First-principles data

compound & space group & case & theory & remark & result \\
\hline
amorphous In-Ga-O with In:Ga = 1:2 & - & O atom (bonded to 2 Ga; to 1 In and 2 Ga without the defect; 1.37 Å from the defect) at interstitial H (charge -1; as a hydroxyl; nearest metals Ga at 2.4 Å, Ga at 2.4 Å, Ga at 2.5 Å, Ga at 2.7 Å and In at 2.9 Å) & r2SCAN & not checked against measurements; a learned potential made the glass; metals trap two of the electrons, and in HSE06 such forms are almost never as stable as charge +1; includes a lasting rearrangement of the glass; without the cell's charged background, about 0.2 eV higher per unit of positive charge; with the core hole its sign may differ & initial-state O 1s binding-energy shift (relative to its element's mean in the defect-free film) 0.14 eV; initial-state O 1s binding-energy shift (relative to the same atom without the defect) 0.24 eV \\
single bismuth atom on the (100) face of iridium & - & - & PBEsol & the same calculation in r2SCAN+rVV10 missed its lab check on metal adatoms & adsorption energy from the free atom (negative if bound) -5.659 eV \\
amorphous Ga-Zn-O with Ga:Zn = 2:1 & - & Zn atom (bonded to 4 O; 3.22 Å from the defect) at an O vacancy holding one H (charge -1; as H on metal; the missing O was bonded to 3 Ga; nearest metals Ga at 1.6 Å, Ga at 1.7 Å, Ga at 2.2 Å, Zn at 3.3 Å and Ga at 3.5 Å) & HSE06 on r2SCAN geometries & such values missed their lab check; a learned potential made the glass; metals trap two of the electrons & quadrupole coupling C_Q of ⁶⁷Zn 11.8 MHz \\
cubic Y2O3 & - & vanadium diffusing interstitially, path: the lowest for long-range travel, charge +2 & r2SCAN & the supercell may bias an open shell's anisotropy; not checked against measurements & slope of the migration barrier with tensile biaxial strain in the (001) plane (minimum over orientations) -76 meV/%; slope of the migration barrier with tensile biaxial strain in the (001) plane (maximum over orientations) -9 meV/%; slope of the migration barrier with tensile strain under uniaxial stress along [110] (minimum over orientations) -82 meV/%; slope of the migration barrier with tensile strain under uniaxial stress along [110] (maximum over orientations) 57 meV/% \\
clean monoclinic WO3(001) surface & - & band of the antisymmetric Hf-Cl stretch of Cl bonded to Hf (one mode per cell) at the reacting site after the step HfCl4 → HfCl3* + Cl*, computational cell 1.1 nm² in area & PBEsol & such values missed their lab check in r2SCAN+rVV10; the product may have lower forms & harmonic wavenumber 396 cm-1 \\
beta-Ga2O3 & C2/m & complex of nitrogen replacing oxygen and sulfur replacing oxygen, charge 0, spin 1/2, on the O site with 3 Ga at a mean 1.91 Å and the O site with 3 Ga at a mean 1.87 Å, about C1 symmetry, nucleus: S with 3 Ga at 2.19 to 2.28 Å, part of the defect, 3.21 Å from the atom with the most spin & PBEsol on HSE06 geometries & this charge is never the stable one; the sign means little, as η is near 1 & quadrupole coupling eQVzz/h of ³³S 7.23 MHz \\
SF6 on amorphous HfO2 (6.7 F per nm²) & - & molecular adsorption, coverage 0.84 nm⁻² & rev-vdW-DF2//r2SCAN+rVV10 & not checked against measurements; one small patch, and a learned potential made the glass; the surface is metastable, as it has a lower form & adsorption energy (negative if bound) -0.36 eV \\
O interstitial near the amorphous ZrO2/amorphous Al2O3 interface & - & 3.2 Å deep in the amorphous ZrO2 measured from interface #2, number of bonds: 2 to O for charge +2 e, 3 to Zr for charge -2 e & HSE06 & one site in one model; this method missed its lab check & transition level above valence band of amorphous ZrO2 (+1/0) 1.24 eV; transition level below conduction band of amorphous ZrO2 (+1/0) 3.83 eV; transition level above valence band of amorphous Al2O3 (+1/0) 0.85 eV; transition level below conduction band of amorphous Al2O3 (+1/0) 4.58 eV; transition level above valence band of amorphous ZrO2 (0/-2) 1.80 eV; transition level below conduction band of amorphous ZrO2 (0/-2) 3.27 eV \\
ZnInGaO4 & R3m & nitrogen replacing oxygen, ordered crystal model, O site in a 3 Ga/1 Zn coordination shell, defect charge q = -1, N_def = 1×10^20 cm^-3, phonon-electron scattering omitted & HSE06 (partly with r2SCAN force constants) + T-matrix and Boltzmann transport & the same calculation in r2SCAN missed its lab check on dopants that give free carriers; the defect's scattering is probably a little low; the real, disordered material conducts heat much less well & mean phonon-defect scattering rate (1.5 THz) 0.45 ns⁻¹ \\
reaction in water with H2O and Si(OH)3(Si(GeH3)3) as reactants and Si(OH)4 and SiH(GeH3)3 as products & - & undissociated species, c = 1 mol/L, pure H2O as implicit solvent only & ωB97M-V/C-PCM//B3LYP-D4 & checked against only a few measurements & Gibbs energy of reaction at 25 °C -119.2 kJ/mol \\
wurtzite-phase Zn0.67Mg0.33O in which sulfur occupies 8.33% of the anion positions & - & cell and ions relaxed to zero stress, one Zn32Mg16O44S4 SQS cell, single ferroelectric domain & HSE06 & the same calculation in r2SCAN+rVV10 missed its lab check & piezoelectric constant d33 11.6 pm/V; piezoelectric constant d31 -5.3 pm/V; piezoelectric constant d15 -9.1 pm/V; piezoelectric constant d33,f of a clamped film (along c) 6.50 pm/V \\
Ni2Al3 & P-3m1 & dissolved Sc, chemical potentials bounded by the elemental phases or spontaneous vacancy formation, competing compounds not considered & PBEsol on r2SCAN geometries & the same calculation in r2SCAN missed its lab check; may not be converged with the cell's size; this route is in doubt & equilibrium activation energy of diffusion by Ni vacancies, from its most stable site (Ni-rich) 6.57 eV; equilibrium activation energy of diffusion by Ni vacancies, from its most stable site (Al-rich) 2.43 eV \\
amorphous In-Ga oxide (In:Ga = 1:5) & - & Ga atom (bonded to 4 O; 3.68 Å from the defect) at an O vacancy (charge 0; the missing O was bonded to 3 Ga; nearest metals Ga at 1.4 Å, Ga at 1.8 Å, Ga at 2.2 Å, Ga at 3.4 Å and Ga at 3.4 Å) & HSE06 on r2SCAN geometries & such values missed their lab check; a learned potential made the glass & quadrupole coupling C_Q of ⁷¹Ga 11.4 MHz \\
Ge–H bond scission by NH2O⁻(aq) in the Ge(GeH3)3-H cluster model of germanium & - & explicit solvation by 3 extra waters, 1 molar etchant, direct channel, not via an adduct & ωB97M-V/C-PCM//B3LYP-D4 & this method missed its lab check; the change with temperature is unreliable; ωB97M-V's barriers for Ge and SiGe are far above those from measured etch rates & log10 of the Eyring rate per bond in s⁻¹ (80 °C, 1 mol/L of etchant) -6.8 \\
ZrCp(NMe2)3 adsorbed on bare β-Si3N4(0001) & - & molecular adsorption, coverage 0.67 nm⁻² & r2SCAN+rVV10 & partly dissociated, with a bond stretched by over 18%; the surface is metastable, as it has a lower form & net Bader charge on the adsorbate -0.37 e; vacuum level shift on adsorption -0.64 eV \\
HfB2 & P6/mmm & scandium replacing hafnium, chemical potentials bounded by the elemental phases or spontaneous vacancy formation, competing compounds not considered & PBEsol on r2SCAN geometries & not checked against measurements; may not be converged with the cell's size & solution energy (Hf-rich, Sc from bulk Sc) -0.01 eV; solution energy (B-rich, Sc from bulk Sc) -3.25 eV \\
amorphous In-Ga-Zn-O (In:Ga:Zn = 2:3:1) & - & O atom (bonded to 1 In and 2 Ga; 2.60 Å from the defect) at interstitial H (charge -1; as a hydroxyl; nearest metals Ga at 2.1 Å, Ga at 2.3 Å, In at 2.4 Å, Zn at 2.7 Å and Zn at 3.2 Å) & r2SCAN & such values missed their lab check; a learned potential made the glass; the structure isn't a minimum in HSE06; metals trap two of the electrons, and in HSE06 such forms are almost never as stable as charge +1 & quadrupole coupling C_Q of ¹⁷O 5.18 MHz; field-gradient asymmetry η 0.32 \\
non-crystalline In2O3 & - & In atom (bonded to 5 O; 2.72 Å from the defect) at interstitial H (charge -1; as a hydroxyl; nearest metals In at 2.6 Å, In at 2.7 Å, In at 2.7 Å, In at 2.8 Å and In at 2.9 Å) & r2SCAN & such values missed their lab check, which had only other elements; a learned potential made the glass; it may ionize in a larger cell; metals trap two of the electrons, and in HSE06 such forms are almost never as stable as charge +1; includes a lasting rearrangement of the glass & quadrupole coupling C_Q of ¹¹⁵In -194 MHz; field-gradient asymmetry η 0.29 \\
amorphous SiO2 on amorphous InGaZnO4 & - & Zn atom (bonded to 4 O at 1.92 to 2.07 Å; 2.4 Å from the defect's centre; 6.1 Å into the amorphous InGaZnO4 from the other interface) at an O vacancy with added H (charge +3; 6.3 Å into the amorphous InGaZnO4 from the interface) in a stack & r2SCAN ΔSCF on HSE06 geometries & atoms' shifts narrowly missed their lab check; one small model of the interface; includes a wider rearrangement of the stack; an unsure alignment; atoms move off their sites; the passivant doesn't stay bonded at the defect & core-level Zn 2p binding-energy shift (relative to the mean line inside the amorphous InGaZnO4 without the defect) 0.60 eV \\
wurtzite-structure Al0.67Sc0.33N containing 2.08 at.% magnesium and 2.08 at.% silicon relative to total cations & - & zero stress, one Al30Sc16SiMgN48 special quasirandom structure (SQS) & PBEsol & not checked against measurements & lattice constant a 3.268 Å; lattice constant c 4.983 Å \\
H2O2 adsorbed on bare GaN(10-10) & - & coverage 1.01 per nm², intact & r2SCAN+rVV10 & at best metastable, as a reacted form is lower in r2SCAN+rVV10 & deformation energy of the surface 0.11 eV; deformation energy of the adsorbate 0.21 eV; interaction energy of the deformed adsorbate and surface -1.76 eV; nonlocal dispersion term of the adsorption energy -0.17 eV; zero-point energy change on adsorption 0.04 eV; highest harmonic wavenumber of the adsorbate 3729 cm-1 \\
amorphous In-Ga-Zn oxide (In:Ga:Zn = 2:1:2) & - & H atom (of a hydroxyl; nearest O at 0.999 and 1.57 Å; its O has In at 2.06 Å (which has 6 O), In at 2.12 Å (6 O)) at interstitial H (charge -1; as a hydroxyl; nearest metals Zn at 2.6 Å, In at 2.6 Å, In at 2.9 Å, In at 2.9 Å and In at 3.0 Å) & LAK on r2SCAN geometries & such values missed their lab check, which had only other elements; a learned potential made the glass; it may ionize in a larger cell; metals trap two of the electrons, and in HSE06 such forms are almost never as stable as charge +1 & quadrupole coupling C_Q of ²H 0.190 MHz; field-gradient asymmetry η 0.07 \\
amorphous In-Zn oxide (In:Zn = 2:1) & - & O atom (neighbours Zn at 1.98 Å (which has 3 O), Zn at 2.09 Å (5 O), In at 2.20 Å (6 O), In at 2.23 Å (5 O); 2.45 Å from the defect) at an O vacancy (charge 0; the missing O was bonded to 3 In and 1 Zn; nearest metals In at 1.7 Å, Zn at 1.8 Å, In at 2.2 Å, In at 3.0 Å and In at 3.3 Å), 1 eV broadening, energy scale calibrated to ZnO's measured peak & r2SCAN with a full core hole & such values missed their lab check; a learned potential made the glass; it may ionize in a larger cell & onset of the O K-edge absorption (where the cross-section reaches 0.25 Mb) 530.91 eV; centroid of the O K-edge absorption (over 528 to 548 eV) 538.27 eV; peak energy of the O K-edge absorption (1st of 3 peaks) 532.9 eV; peak energy of the O K-edge absorption (2nd of 3 peaks) 534.6 eV; peak energy of the O K-edge absorption (3rd of 3 peaks) 537.8 eV \\
NiSi2(111) surface reaction NiCl2* → NiCl* + Cl* (Si-terminated slab, 15.6 at./nm² of preadsorbed Si) & - & slab area 1.15 × 10⁻¹⁴ cm² per cell & harmonic transition-state theory on rev-vdW-DF2 & this method missed its lab check on clean surfaces' barriers; an adsorbed state may be short-lived; it may split as it lands & log10 of the forward rate constant in s⁻¹ (200 °C) 12.0; log10 of the forward rate constant in s⁻¹ (300 °C) 12.1; log10 of the forward rate constant in s⁻¹ (400 °C) 12.1 \\